3C-SiC (F-43m) with Zn on 1.56% of the C sites (7.6×10²⁰ cm⁻³) (periodic array of neutral dopants, at the undoped r2SCAN lattice, no spin-orbit coupling) was studied in TASK on r2SCAN geometries (remark: not checked against measurements), where its calculated mean energy of the minority-spin Zn p level in the gap above the valence band edge equals 1.96 eV, its calculated lower band edge of the minority-spin Zn p defect band within the gap, above E_V equals 1.71 eV, its calculated maximum energy of the minority-spin Zn p-derived gap states above the VBM equals 2.23 eV, its filling of the minority-spin zinc p level in the gap equals 53 % and its fraction of the minority-spin Zn p in-gap state localized on Zn equals 29 %.